crystal	space group	system	theory	remark	surface energy [J/m2]
LiScPt2	Fm-3m	(3 3 1) surface plane	DFT-r2SCAN	-	1.4
Mg5Pt11Ge2	P4/mmm	(1 1 3) surface plane	DFT-r2SCAN	-	1.6
TlPaO3	Pm-3m	(1 0 0) surface plane	r²SCAN+rVV10	may be polar	1.5
AgBi2O2(PO4)	P2_1	(0 0 1) surface plane	r²SCAN+rVV10	-	0.5
BaNi2P4	Fddd	(0 0 1) surface plane, NM calculation	DFT-r2SCAN	-	0.7
PbGe51	P1	(0 1 1) surface plane	DFT-r2SCAN	-	1.0
Co15AuGa16	Fm-3m	(1 1 0) surface plane	DFT-r2SCAN	-	1.5
Os2IrP6	Pnnm	(0 0 1) surface plane	DFT-r2SCAN	-	1.5
Co3IrSi2P2	P2_1	(2 1 0) surface plane, NM calculation	DFT-r2SCAN	-	1.8
Fe3NiAl4	P4/mmm	(1 0 0) surface plane	DFT-r2SCAN	-	1.9
Ca3La2Ge5	Cmcm	(010) surface	DFT-r2SCAN	-	0.6
Ni3Pt2Ga10	R-3m	(0001) surface, no spin	DFT-r2SCAN	-	1.0
Ti4CuGa7Al4	Immm	(1 2 1) surface plane	DFT-r2SCAN	-	1.4
KBa3SiS3	Pban	(0 1 0) surface plane	DFT-r2SCAN	-	0.3
Sc2Rh3Ga9	C2/c	(3 1 -4) surface plane	DFT-r2SCAN	-	1.5
PdPt3Hg4	P4/mmm	(2 1 0) surface plane	DFT-PBEsol	-	1.1
Na2S·5H2O	Cmcm	(1 1 1) surface plane	DFT-r2SCAN	may be polar	0.4
Zr2Te	P4/nmm	(001) surface	DFT-PBEsol	-	0.2
AgI	P4/nmm	(106) surface	r²SCAN+rVV10	perhaps lowered by a distortion	0.2
Pd4Bi	R-3m	(10-11) surface plane	DFT-r2SCAN	-	1.2
Ta2FeOsAl2	P2_1/m	(1 0 0) surface plane	DFT-r2SCAN	-	2.6
Ba2TiTaO6	Fm-3m	(1 0 0) surface plane	DFT-r2SCAN	-	1.2
TbMgAlTe4	Pnma	(0 1 1) surface plane	r²SCAN+rVV10	-	0.6
Os4ZnGa6Si	P2	(1 2 0) surface plane	DFT-r2SCAN	may be polar	1.8
niobium oxytribromide	P-42_1m	(1 1 0) surface plane	r²SCAN+rVV10	-	0.1
La2AcNi6B6C3	Immm	(100) surface, no spin	DFT-r2SCAN	-	1.6
MnAl7Nb8O31F	Pm	(0 1 0) surface plane	DFT-r2SCAN	-	1.0
MgMoO3	P-1	(2 1 1) surface plane	DFT-r2SCAN	-	1.3
Cu2ThTi2O7	Pnnm	(111) surface	DFT-r2SCAN	-	1.1
ZrCuSb2	Pmmn	(0 0 1) surface plane	DFT-r2SCAN	-	0.6
SrAl2ThO6	P4/nbm	(2 1 1) surface plane	DFT-r2SCAN	-	1.5
Cu6PtO8	Immm	(0 1 1) surface plane	DFT-r2SCAN	-	0.9